Compound; Case; Functional; Remark; Result
bare (110) surface of rutile SnO2; ligand transfer O* + COF2 → O-COF* + F*, which hands F to a top Sn atom (originally bonded to 5 O), A = 1.29 nm² per surface cell; r²SCAN+rVV10; sensitive to the slab's thickness; "ZPE contribution to the adsorption energy of the unreacted adsorbed state 0.07 eV; zero-point correction to ΔE_r, infinitely separated reactants to product 0.06 eV"
Si(110), with one F on each top Si atom; etch step (*Si)(*SiF)2SiF + Cl2(g) → (*Si)(*SiF)SiClF + *SiClF (Cl2 breaking the Si-Si chain bond), 1.25 nm² cell; r²SCAN+rVV10; -; "ZPE(adsorbed reactant state) − ZPE(separated reactants) 0.02 eV; zero-point term in the energy of reaction, referenced to the separated reactants 0.06 eV"
4H-SiC(0001), with one H on each top Si atom; etch step (*C)3SiH + H2O2(g) → (*C)2SiH(OH) + *C(OH) (H2O2 breaking the Si-C back bond), 0.98 nm² cell; r²SCAN+rVV10; on the hexagonally stacked one of this polytype's two terraces; ZPE(adsorbed reactant state) − ZPE(separated reactants) 0.01 eV
AlN(10-10) terminated by Al–NH2 and N–H groups (one per surface Al and N, respectively); "reaction N-AlMeCl* + H → N-AlMe* + HCl (ligand's removal by a hydrogen atom; following N-H* + AlMe2Cl → N-AlMeCl* + CH4; the grafted Al is bonded to one N and one NH2 of the surface), lateral cell size 0.93 nm²"; r²SCAN+rVV10; -; "vibrational zero-point contribution to the adsorption energy ΔE_ads in the pre-reaction complex 0.00 eV; ZPE correction to the reaction energy from separated reactants to separated products 0.12 eV"